Formula; Symmetry; Functional; Result
Li4SmTb3Se8; R-3m; r2SCAN; "electron mass m* in the basal (ab) plane 0.44 m_0; effective electron mass in the c direction 0.56 m_0"
SrLaCuSe3; Pnma; r²SCAN+rVV10; "conduction-band effective mass along b 0.41 m_0; me*[100] 1.0 m_0; effective electron mass in the c direction 1.0 m_0"
AcZnSnH; P3m1; r2SCAN; "electron mass m* in the basal (ab) plane 0.41 m_0; effective electron mass in the c direction 0.50 m_0"
C5H5CuN6O; P21/c; r²SCAN+rVV10; "me*[100] 1.1 m_0; conduction-band effective mass along b 8.0 m_0"
Mn2VSbO6; P21/c; r²SCAN+U; "conduction-band effective mass along b 4.5 m_0; effective electron mass in the c direction 21 m_0"
Cs2ThBr4F2; C2/m; r²SCAN+rVV10; "conduction-band effective mass along b 1.7 m_0; me* at 18° from [10−1] 2.0 m_0; me* at 20° from [101] 15 m_0"
C12H18O4; Cc; r²SCAN+rVV10; "conduction-band effective mass along b 14 m_0; electron effective mass m* along a direction tilted 5° from the reciprocal axis a* 18 m_0; effective mass mn* for electrons 5° away from the c axis 30 m_0"
Tl2VI4Br2; C2/m; r²SCAN+U+rVV10; "effective mass of electrons at an angle of 9° to the crystallographic a axis 1.9 m_0; electron effective mass at 9° from the normal to the ab plane 4.1 m_0; conduction-band effective mass along b 4.6 m_0"
SrAlH4I; C2/m; r2SCAN; "electron effective mass at 15° from the normal to the ab plane 0.51 m_0; conduction-band effective mass along b 0.52 m_0; effective mass of electrons at an angle of 15° to the crystallographic a axis 1.6 m_0"
Rb2VS3; Cmcm; r²SCAN+rVV10; "effective electron mass in the c direction 1.4 m_0; conduction-band effective mass along b 5.7 m_0; me*[100] 6.5 m_0"
CoUI6; P-1; r²SCAN+U+rVV10; "effective mass of electrons at an angle of 20° to the crystallographic a axis 2.1 m_0; me* at 20° from b 14 m_0"
ferrous titanate; Cmcm; r²SCAN+U; "effective electron mass in the c direction 1.5 m_0; me*[100] 2.0 m_0; conduction-band effective mass along b 36 m_0"
C3H4EuN4O3; P21/c; r²SCAN+rVV10; "electron effective mass m* along a direction tilted 3° from the reciprocal axis a* 0.66 m_0; effective mass mn* for electrons 3° away from the c axis 0.75 m_0; conduction-band effective mass along b 1.1 m_0"
TaC2H6SeCl5; Cmc21; r²SCAN+rVV10; "effective electron mass in the c direction 3.5 m_0; me*[100] 20 m_0; conduction-band effective mass along b 46 m_0"
Rb2ZnU3S8; R3m; r²SCAN+rVV10; electron mass m* in the basal (ab) plane 1.9 m_0
strontium selenite; P1; r2SCAN; "me* at 28° from [1−10] 2.7 m_0; me* at 10° from [110] 5.5 m_0; electron effective mass at 10° from the normal to the ab plane 15 m_0"
Cs3CeSc2S6; C2/m; r²SCAN+rVV10; "conduction-band effective mass along b 0.57 m_0; electron effective mass m* along a direction tilted 6° from the reciprocal axis a* 0.60 m_0; effective mass mn* for electrons 6° away from the c axis 0.71 m_0"
BaCuScSe3; P21/m; r²SCAN+rVV10; "conduction-band effective mass along b 0.33 m_0; effective mass of electrons at an angle of 3° to the crystallographic a axis 0.51 m_0; electron effective mass at 3° from the normal to the ab plane 10 m_0"
TlPbVCl6; P312; r²SCAN+U+rVV10; "electron mass m* in the basal (ab) plane 9.2 m_0; effective electron mass in the c direction 4.8 m_0"
RbCd(NO2)3; R3; r2SCAN; "electron mass m* in the basal (ab) plane 23 m_0; effective electron mass in the c direction 24 m_0"
RbK2IrO2; Pnnm; r2SCAN; "conduction-band effective mass along b 12 m_0; me*[100] 30 m_0"
V3OF11; P21; r²SCAN+U+rVV10; "me*[100] 17 m_0; conduction-band effective mass along b 19 m_0"
Cu2SnF8; C2/m; r2SCAN; "conduction-band effective mass along b 1.5 m_0; effective electron mass in the c direction 4.9 m_0; effective mass of electrons normal to the (100) plane 45 m_0"
TiVMoO6; P42nm; r²SCAN+U; "electron mass m* in the basal (ab) plane 1.9 m_0; effective electron mass in the c direction 26 m_0"